DFT results

An Ir substitutional on W (Ir_W) in tungstia [P2_1/c, monoclinic] (under the most favourable growth conditions for the dopant, Δμ_Ir = -0.66 eV and Δμ_W = -5.96 eV relative to the elemental phases) was studied in r2SCAN with HSE06 band edges (remark: not checked against measurements), where its energy of formation for net charge -3 with the electron chemical potential at the VBM equals 8.51 eV and its defect formation energy E^f for a mid-gap Fermi level equals 2.31 eV.
P at an interstitial site (P_i) in beta-yttrium(III) fluoride (growth conditions chosen to minimise the dopant's formation energy, P chemical potential 0 eV referenced to the element) was studied in r2SCAN with HSE06 band edges (remark: a lower state may be missing; not checked against measurements), where its energy of formation for net charge -4 with the electron chemical potential at the VBM equals 37.32 eV and its defect formation energy E^f for a mid-gap Fermi level equals 6.27 eV.
Within r2SCAN+rVV10 with HSE06 band edges, Pd at an interstitial site (Pd_i) in Ge4Se3S [P-1, triclinic] (ordered alloy, at the chemical-potential limit that minimizes the defect formation energy, μ_Pd = -0.94 eV referenced to the element) (remark: a lower state may be missing; not checked against measurements) is found to have an energy of formation for net charge +2 with the electron chemical potential at the VBM of 0.77 eV, an energy of formation for net charge +1 with the electron chemical potential at the VBM of 1.04 eV, an energy of formation for net charge 0 with the electron chemical potential at the VBM of 1.21 eV and a defect formation energy E^f for a mid-gap Fermi level of 1.21 eV.
A Br substitutional on N (Br_N) in indium mononitride (μ_Br = -1.53 eV and μ_N = -0.2 eV, referenced to the elements) was studied in r2SCAN with HSE06 band edges + a hydrogenic model with r2SCAN's band mass (remark: an unsure finite-size correction; not converged with the cell's size; not checked against measurements), where its energy of formation for net charge +1 with the electron chemical potential at the VBM equals -0.10 eV and its energy of formation for net charge 0 with the electron chemical potential at the VBM equals 0.57 eV.
Within HSE06, Sr on Nb's site in B-Nb2O5 [C2/c] (with the pure elements as reservoirs) (remark: a hybrid suits this metal reservoir poorly; not checked against measurements) is found to have an energy of formation for net charge -3 with the electron chemical potential at the VBM of 11.23 eV.
A Sb substitutional on Zn (Sb_Zn) in MgZn3Se4 [P-43m, cubic] (ordered alloy, chemical potentials referenced to the elemental phases) was studied in HSE06 (remark: not checked against measurements), where its energy of formation for net charge -1 with the electron chemical potential at the VBM equals 5.94 eV.
A Cd substitutional on Zn (Cd_Zn) in MgZnSe2 [P-4m2, tetragonal] (ordered alloy, under the most favorable growth conditions for the defect, Δμ_Cd = 0 eV and Δμ_Zn = -0.2 eV relative to the elemental phases) was studied in r2SCAN+rVV10 with HSE06 band edges (remark: not checked against measurements), where its energy of formation for net charge +2 with the electron chemical potential at the VBM equals 0.76 eV, its energy of formation for net charge 0 with the electron chemical potential at the VBM equals -0.03 eV and its defect formation energy E^f for a mid-gap Fermi level equals -0.03 eV.
Within r2SCAN+rVV10 with HSE06 band edges + a hydrogenic model with r2SCAN's band mass, an Ag substitutional on Bi (Ag_Bi) in BiSbTe3 [P2/m, monoclinic] (ordered alloy, under the most favorable growth conditions for the defect, Δμ_Ag = -0.12 eV and Δμ_Bi = -0.67 eV relative to the elemental phases) (remark: an unsure finite-size correction; not checked against measurements) is found to have an energy of formation for net charge 0 with the electron chemical potential at the VBM of 0.61 eV and an energy of formation for net charge -1 with the electron chemical potential at the VBM of 0.61 eV.